Calculated properties

Within HISS, a Si dangling bond (back-bonded to two Ge and one O) near the HfO2/SiO2/Si0.75Ge0.25(001) interface with Si0.75Ge0.25 strained to Si (0.4 Å into the Si0.75Ge0.25 from interface 4, the lower (001) face of Si0.75Ge0.25 against SiO2, total charge 0, reaction: Si-H + H′2 → Si-H′ + HH′) (remark: one path at one site in one model; the same calculation in HSE06 missed its lab check) is found to have a reverse energy barrier of 2.50 eV. Within r2SCAN+rVV10, the reaction AsH3(g) → AsH2* + H* (dissociative adsorption) at the two atoms of one dimer (bare As and bare As) on β phase of the clean GaAs(001)-c(4×4) surface (middle dimer of the dimer group, 1.28 nm² slab cell) (remark: this method missed its lab check on barriers; other bonds change too) is found to have a barrier for the reverse reaction of 0.49 eV. a non-defective In–O bond near the a-Al2O3/In2O3(001) (bixbyite) interface (0.6 Å into the bixbyite In2O3 from interface 2, total charge 0, reaction: In-O + H2O → In-OH + H-O) was studied in r2SCAN+rVV10 (remark: one path at one site in one model; not checked against measurements), where its reverse energy barrier equals 0.27 eV. oxygen atom at a regular site near the amorphous Al2O3/amorphous InGaZnO4 interface (3.1 Å into the amorphous Al2O3 from interface 2, total charge +1, reaction: O-H → H on another O, sought towards the channel's middle) was studied in DFT-HSE06 (remark: one path at one site in one model; may include a change elsewhere in the stack; the products have a lower arrangement; not checked against measurements), where its reverse energy barrier equals 0.31 eV and its E_FS − E_IS equals -0.20 eV. The etch step (*O)2SiF2 + HCl(g) → (*O)SiClF2 + *OH (HCl breaking the Si-O back bond) on α-quartz SiO2(0001) with 9.7 Q2 silanols (OH groups) per nm² (surface area of 1.44 nm² per cell) was studied in ωB97M-V//r2SCAN+rVV10 (remark: r2SCAN+rVV10 missed its lab check on barriers; a higher saddle may lie on the way; the saddle covers only a later part of the step; the saddle covers only part of the step), where its reverse activation barrier, E_a,rev equals 0.49 eV. The reaction O-Hf(C5H5)(NMe2)2* + H2O → O-Hf(C5H5)(NMe2)(OH)* + HNMe2 (co-reactant's ligand exchange; following O-H* + HfCp(NMe2)3 → O-Hf(C5H5)(NMe2)2* + HNMe2; the grafted Hf is bonded to one O of the surface) on amorphous Ta2O5 surface bearing 4.7 OH groups per nm² (A = 1.27 nm² per surface cell) was studied in RPBE//r2SCAN+rVV10 (remark: r2SCAN+rVV10 missed its lab check on barriers; a higher saddle may lie on the way; a lower path may exist; one patch of a glass that a learned potential made; other bonds change too; the barrier may be largely the molecule's release from another site), where its energy barrier of the reverse surface reaction, from adsorbed products equals 0.46 eV and its energetic span δE, max(E_j − E_i) with state j after state i, desorption included equals 0.55 eV. Within DFT-r2SCAN, a-HfO2/a-InGa3Zn2O8 interface with a nearby oxygen vacancy (0.9 Å into the amorphous HfO2 from interface 2, total charge +1, reaction: H in the O vacancy → the vacancy + H on a nearby anion) (remark: one path at one site in one model; the products have a lower arrangement; not checked against measurements) is found to have a reverse energy barrier of 0.06 eV and an E_FS − E_IS of 1.57 eV. Within rev-vdW-DF2//r2SCAN+rVV10, the etch step (*N)3Si(NH2) + HF(g) → (*N)2SiF(NH2) + *NH (HF breaking the Si-N back bond) on amorphous Si3N4 functionalized with NH2 (4.3/nm²) and NH (4.3/nm²) (four-coordinate Si site, Si-N = 1.72/1.75/1.77/1.77 Å in the initial state, 1.77 Å bond dissociates, 1.16 nm² periodic cell) (remark: r2SCAN+rVV10 missed its lab check on barriers; a higher saddle may lie on the way; its edge-sharing tetrahedra may be unusually reactive; one patch of a glass that a learned potential made; one site of one small amorphous model; the saddle covers only a later part of the step; the saddle covers only part of the step; the surface is metastable, as it has a lower form) is found to have a reverse activation barrier of 1.93 eV. a near-interface Si dangling bond backed by three Si, Si2N2O on Si(001) (1.0 Å into the Si from interface 2, total charge +1, reaction: Si-H + H in a bond of the channel → bare Si + H2) was studied in DFT-HSE06 (remark: one path at one site in one model; the H2 is bound to the site; this method missed its lab check), where its reverse energy barrier equals 0.30 eV. Within rev-vdW-DF2//r2SCAN+rVV10, the reaction Mg(C5H5)2(g) + H* → MgC5H5* + C5H6(g) (exchange with a surface group; the molecule's C atom bonds to the surface group's H atom, and the rest of the molecule stays on the surface) at a surface Al atom on H-passivated AlN(0001) (H on 3 of every 4 surface atoms, 1.00 nm² slab cell) (remark: not checked against measurements; the product isn't quite the equation's) is found to have an energy barrier of the reverse surface reaction, from adsorbed products of 2.27 eV. an Si2=N• dangling bond near the Si3N4/polar Al0.25Ga0.75N interfaces (5.5 Å into the amorphous Si3N4 from interface 1, the metal face, (0001), of Al0.25Ga0.75N against Si3N4, total charge 0, reaction: N• + H2 → N-H + H) was studied in LC-ωPBE (remark: one path at one site in one model; an end point may not be fully relaxed; more than one step, with one saddle converged; the path dips below its end; not checked against measurements), where its reverse energy barrier equals 1.26 eV. an O vacancy near the interface of amorphous HfO2 on amorphous In2O3 (6.5 Å into the amorphous In2O3 from interface 1, total charge 0, reaction: the O vacancy + H2 → 2 H on its cations) was studied in HISS (remark: one path at one site in one model; an end point may not be fully relaxed; more than one step, with one saddle converged; the path dips below its end; not checked against measurements), where its reverse energy barrier equals 0.95 eV. a Ge dangling bond (backed by two Ge and one O) near the interface of HfO2 on Ge(001) (0.4 Å into the Ge from interface 2, the lower (001) face of Ge against HfO2, total charge +1, reaction: Ge-H + H on an anion → bare Ge + H2) was studied in DFT-HSE06 (remark: one path at one site in one model; the bonds that change differ from those named; may include a change elsewhere in the stack; the end differs between HSE06 and r2SCAN; not checked against measurements), where its reverse energy barrier equals 0.21 eV and its E_FS − E_IS equals 2.11 eV. The reaction SnH4(g) + H* → SnH3* + H2(g) (exchange with a surface group; the two bonds swap partners) at a surface Ge atom on Ge(111) surface covered with adsorbed hydrogen (A = 1.25 nm² per surface cell) was studied in r2SCAN+rVV10 (remark: not checked against measurements; other bonds change too; the product isn't quite the equation's), where its energy barrier of the reverse surface reaction, from adsorbed products equals 1.16 eV. The etch step *RuO + *F → RuOF(g) (the Ru is an adatom, and takes F from the terrace) on Ru(0001) + 1.0 F nm⁻² (terrace) (surface area of 1.01 nm² per cell) was studied in RPBE//r2SCAN+rVV10 (remark: not checked against measurements; a higher saddle may lie on the way; a structure isn't fully relaxed; the saddle may be that of another motion), where its transition-state energy relative to the adsorbed products equals 0.62 eV. Within rev-vdW-DF2//r2SCAN+rVV10, the reaction O-H* + BCl3 → O-BCl2* + HCl (first ligand exchange) on hydroxylated α-Al2O3(0001), with 15.3 bridging OH per nm² (1.37 nm² cell) (remark: r2SCAN+rVV10 missed its lab check on barriers; other bonds change too) is found to have an energy barrier of the reverse surface reaction, from adsorbed products of 0.21 eV and an energetic span δE, max(E_j − E_i) with state j after state i, desorption included of 0.71 eV. The ligand transfer F* + AlCl(CH3)2 → Cl* + AlF(CH3)2, which hands Cl to a top In atom (originally bonded to 6 F) on InF3 (01-12) (surface area of 1.17 nm² per cell) was studied in ωB97M-V//r2SCAN+rVV10 (remark: r2SCAN+rVV10 missed its lab check on barriers; a higher saddle may lie on the way; a lower path may exist; other bonds change too; the barrier may be largely the molecule's release from another site; the saddle may be that of another motion), where its transition-state energy relative to the adsorbed products equals 1.67 eV and its highest overall barrier between any state and a later state, with the desorption step counted equals 2.66 eV. an O vacancy near the interface of amorphous HfO2 on amorphous InGaZnO4 (5.6 Å into the amorphous HfO2 from interface 2, total charge +2, reaction: H in the O vacancy + H on a nearby anion → the vacancy + H2) was studied in DFT-r2SCAN (remark: one path at one site in one model; the H2 is bound to the site; an end point may not be fully relaxed; may include a change elsewhere in the stack; the path dips below its end; not checked against measurements), where its reverse energy barrier equals 0.74 eV. The reaction SiH3* + H* → SiH2* + H2(g) (elimination from an adsorbed fragment; the group's H leaves with the other site's H) at two neighbouring atoms of a step's edge (Si-SiH3 and Si-H) on stepped silicon (001)-(2×1) surface, nonrebonded SB edge structure, all other surface sites capped by H (A = 4.73 nm² per surface cell) was studied in RPBE//r2SCAN+rVV10 (remark: not checked against measurements; other bonds change too; the path's product lies well above the lowest), where its energy barrier of the reverse surface reaction, from adsorbed products equals 0.52 eV. a-HfO2/a-In3GaZn2O8 interface with a nearby oxygen vacancy (1.4 Å into the amorphous HfO2 from interface 2, total charge +2, reaction: H in the O vacancy + H on a nearby anion → the vacancy + H2) was studied in HISS (remark: one path at one site in one model; the H2 is bound to the site; an end point may not be fully relaxed; may include a change elsewhere in the stack; not checked against measurements), where its reverse energy barrier equals 0.34 eV. The etch step *TaCl3 + *Cl → TaCl4(g) (the Ta is an adatom, and takes Cl from the terrace) on Ta(110) + 4.9 Cl nm⁻² (terrace) (surface area of 1.23 nm² per cell) was studied in r2SCAN+rVV10 (remark: not checked against measurements; a higher saddle may lie on the way; the product is barely a minimum), where its transition-state energy relative to the adsorbed products equals 0.01 eV. Within ωB97M-V//r2SCAN+rVV10, the etch step *HfF4 + HCl(g) → *HfF4-Cl + H (on 1 O) (HCl splitting its H-Cl bond) on a-HfO2 with 6.7 F/nm² (initial bond lengths at one Hf site: Hf–O 1.96, 2.03, 2.03 Å, Hf–F 2.16, 2.18, 2.25, 2.43 Å, cell area 1.19 nm²) (remark: not checked against measurements; a barrierless path may exist; a higher saddle may lie on the way; one patch of a glass that a learned potential made; one site of one small amorphous model; other bonds change too; the product isn't quite the equation's; the saddle covers only a later part of the step; the saddle covers only part of the step; the saddle may be that of another motion; the surface is metastable, as it has a lower form) is found to have a reverse activation barrier, E_a,rev of 0.59 eV. Within HSE06-D3(BJ)//r2SCAN+rVV10, the reaction In (second layer) + Ge (top layer) → In (top layer) + Ge (second layer) (direct exchange between the top two layers; the two bonded atoms swap places directly, with no adatom or vacancy to help) on clean Si(001)-(2×1) with a top layer of Ge (A = 2.36 nm² per surface cell) (remark: not checked against measurements; its electronic state is in doubt) is found to have a barrier for the reverse reaction of 1.52 eV. Within HISS, a-SiO2/a-InGaZnO4 interface with a nearby oxygen vacancy (2.2 Å into the amorphous InGaZnO4 from interface 1, total charge +1, reaction: H in the O vacancy → the vacancy + H on a nearby anion) (remark: one path at one site in one model; an end point may not be fully relaxed; may include a change elsewhere in the stack; the products have a lower arrangement; not checked against measurements) is found to have a reverse energy barrier of 1.43 eV and an E_FS − E_IS of 0.29 eV. Within HISS, an O vacancy near the interface of amorphous Al2O3 on amorphous InGa3Zn2O8 (1.7 Å into the amorphous InGa3Zn2O8 from interface 2, total charge +2, reaction: H in the O vacancy + H on a nearby anion → the vacancy + H2) (remark: one path at one site in one model; an end point may not be fully relaxed; may include a change elsewhere in the stack; not checked against measurements) is found to have a reverse energy barrier of 0.98 eV. Within r2SCAN+rVV10, the etch step *Ga + *NH2 + HF(g) → *Ga-F + NH3(g) (HF turning NH2 into NH3; once the site has reacted with 1 HF) on OH/H-terminated GaN(10-10) (one OH per surface Ga, one H per surface N) (simulation cell of 0.99 nm²) (remark: not checked against measurements; a higher saddle may lie on the way; the saddle covers only a later part of the step; the saddle covers only part of the step) is found to have a backward activation energy E_a,b (adsorbed products as reference) of 1.11 eV. Within DFT-r2SCAN, a Ge dangling bond (backed by two Si and one Ge) near the interface of SiO2 on relaxed Si0.5Ge0.5(001) (0.5 Å into the Si0.5Ge0.5 from interface 2, total charge 0, reaction: Ge• + H2 → Ge-H + H) (remark: one path at one site in one model; the released atom ends up bonded, not free; the same calculation in HSE06 missed its lab check) is found to have a reverse energy barrier of 0.93 eV. Within HSE06-D3(BJ)//r2SCAN+rVV10, the ligand transfer O* + Hhfac → O-H* + hfac*, which hands hfac to a top Zn atom (originally bonded to 3 O) on clean wurtzite ZnO(10-10) surface (surface area of 1.34 nm² per cell) (remark: not checked against measurements; a higher saddle may lie on the way; a lower path may exist; the saddle covers only a later part of the step; the saddle covers only part of the step; the saddle may be that of another motion) is found to have a reverse activation barrier, E_a,rev of 0.14 eV. an As DB (AsGaIn back-bonded) near Al2O3/In0.5Ga0.5As(001) with As termination (1.4 Å into the In0.5Ga0.5As from interface 2, the lower As-terminated (001) face of In0.5Ga0.5As against Al2O3, total charge 0, reaction: among the atoms of As• + HF, a step that breaks As-H and forms As-H) was studied in RPBE (remark: one path at one site in one model; a more direct path may be much lower; more than one step, with one saddle converged; the products have a lower arrangement; not checked against measurements), where its reverse energy barrier equals 1.85 eV. The reaction O-H* + O-SiMe2(NMe2)* → (O)2SiMe2* + HNMe2 (later ligand exchange; following O-H* + SiMe2(NMe2)2 → O-SiMe2(NMe2)* + HNMe2; the grafted Si is bonded to one O of the surface) on amorphous InGaZnO4 surface bearing 6.9 OH groups per nm² (A = 1.16 nm² per surface cell) was studied in ωB97M-V//r2SCAN+rVV10 (remark: r2SCAN+rVV10 missed its lab check on barriers; a higher saddle may lie on the way; may be largely strain; one patch of a glass that a learned potential made; other bonds change too; the saddle covers only part of the step), where its energy barrier of the reverse surface reaction, from adsorbed products equals 0.31 eV and its energetic span δE, max(E_j − E_i) with state j after state i, desorption included equals 1.17 eV. Within ωB97M-V//r2SCAN+rVV10, the etch step CHF3(g) → CF2 (near the surface, with no covalent bond to it) + F (on 1 Ti) + H (on 1 O) (CHF3 breaking its C-F bond) on pristine anatase TiO2(001) (surface area of 1.28 nm² per cell) (remark: not checked against measurements; a higher saddle may lie on the way; the saddle covers only a later part of the step; the saddle covers only part of the step) is found to have a reverse activation barrier, E_a,rev of 0.40 eV. a Ge dangling bond (backed by two Ge and one O) near the interface of GeO2 on Ge(001) (0.9 Å into the Ge from interface 1, total charge 0, reaction: Ge-H + H2O → Ge-OH + H2) was studied in HISS (remark: one path at one site in one model; an end point may not be fully relaxed; more than one step, with one saddle converged; the products have a lower arrangement; not checked against measurements), where its reverse energy barrier equals 0.74 eV.